{"compound": "Ni26IrPt4AuGe30BSb", "space_group": "No. 6", "method": "r2SCAN", "density [g/cm³]": 9.34, "energy above competing phases [meV/atom]": 42, "cohesive energy [eV/atom]": 4.62, "states at Fermi level [per eV per atom]": 0.29}
{"compound": "Ti8Mo3Ge4C9", "space_group": "R-3m", "method": "PBEsol", "density [g/cm³]": 6.33, "energy above competing phases [meV/atom]": 80, "states at Fermi level [per eV per atom]": 0.29}
{"compound": "monoclinic sodium cobalt orthosilicate", "method": "r²SCAN+U", "density [g/cm³]": 3.25, "energy above competing phases [meV/atom]": -13}
{"compound": "K2Sn2S5", "space_group": "C2/c", "method": "r2SCAN", "density [g/cm³]": 3.27, "energy above competing phases [meV/atom]": -20, "cohesive energy [eV/atom]": 3.47, "expt.": "density = 3.33 g/cm³ (monoclinic, X-ray)"}
{"compound": "BaWS4", "space_group": "No. 52", "method": "r2SCAN", "density [g/cm³]": 4.21, "energy above competing phases [meV/atom]": 25, "cohesive energy [eV/atom]": 4.91}
{"compound": "Cu2ZnSnTeSe3", "space_group": "No. 8", "method": "r²SCAN+rVV10", "density [g/cm³]": 5.83, "energy above competing phases [meV/atom]": 30, "cohesive energy [eV/atom]": 3.40}
{"compound": "Tl2TiO3", "space_group": "Pnma", "method": "r²SCAN+rVV10", "density [g/cm³]": 7.50, "energy above competing phases [meV/atom]": -33, "cohesive energy [eV/atom]": 5.12}
{"compound": "Ca2LaRuO6", "space_group": "Pc", "method": "r2SCAN", "density [g/cm³]": 5.22, "energy above competing phases [meV/atom]": -18, "cohesive energy [eV/atom]": 5.86}
{"compound": "Hf10Ta2Be4CdSi8Te4", "space_group": "No. 12", "method": "r²SCAN+rVV10", "density [g/cm³]": 9.54, "energy above competing phases [meV/atom]": 70, "cohesive energy [eV/atom]": 5.85, "states at Fermi level [per eV per atom]": 0.26}
{"compound": "Bi2Ge3Se6", "space_group": "No. 8", "method": "r²SCAN+D4", "density [g/cm³]": 6.46, "energy above competing phases [meV/atom]": 39}
{"compound": "YRh6As4", "space_group": "No. 187", "method": "r2SCAN", "density [g/cm³]": 9.77, "energy above competing phases [meV/atom]": 6, "cohesive energy [eV/atom]": 5.14, "states at Fermi level [per eV per atom]": 0.49}
{"compound": "Mg24Zn7TiS32", "space_group": "No. 221", "method": "PBEsol", "density [g/cm³]": 3.21, "energy above competing phases [meV/atom]": 83, "states at Fermi level [per eV per atom]": 0.20}
{"compound": "HfZr3O6", "space_group": "No. 35", "method": "r2SCAN", "density [g/cm³]": 8.13, "cohesive energy [eV/atom]": 7.42, "states at Fermi level [per eV per atom]": 0.132}
{"compound": "Ni2MnRe2TeO14", "space_group": "No. 163", "method": "r²SCAN+U+rVV10", "density [g/cm³]": 5.94}
{"compound": "Ba12Sr5ZnU6O36", "space_group": "No. 2", "system": "without spin polarization", "method": "HSE06", "density [g/cm³]": 6.80}
{"compound": "LuHf2ON3", "space_group": "No. 63", "method": "r2SCAN", "density [g/cm³]": 11.44, "energy above competing phases [meV/atom]": -15, "cohesive energy [eV/atom]": 7.27}